First-principles data

Compound  Space group  System  Method  Remark  Result
ordered Mg0.25Zn0.75Te  Amm2, orthorhombic  tellurium-site antimony (Sb_Te) (next to 1 Mg and 3 Zn), under -0.75% of biaxial strain in the (001) plane, 6.25% Sb  PBEsol  -  unit-cell parameter a 4.314 Å; b 8.652 Å; c-axis lattice parameter 12.50 Å; average nearest-neighbor distance at the 4-coordinate dopant site 2.632 Å; volumetric strain based on volume per atom 0.264 %
TiSiC2  P3m1, trigonal  neutral titanium on the silicon site (Ti_Si) (site 1 of 2), 32-atom cell, from the pure elements  r2SCAN  -  defect formation enthalpy ΔH_f 0.25 eV
PdAuSn2 intermetallic  P-3m1, trigonal  (11-20) facet, 8.3 Å film  LDA  doubtful  average DOS within approximately ±0.2 eV of the Fermi level 0.528 states/eV per atom
ordered Sn0.5Ge0.5Se  P21/m, monoclinic  -  rVV10  -  formation enthalpy -0.36 eV/atom